* YbBO$_3$H [#14]: r2SCAN meta-GGA D(E$_F$) 0.096 per eV per atom
* MnAs$_4$S$_7$ [#12]: r2SCAN+rVV10 bulk-to-shear modulus ratio 1.54, speed of sound (longitudinal) 4.17 km/s, transverse speed of sound 2.46 km/s, average speed of sound 2.72 km/s, characteristic Debye temperature Θ 294 K, theoretical minimum κ$_L$ 0.67 W/m·K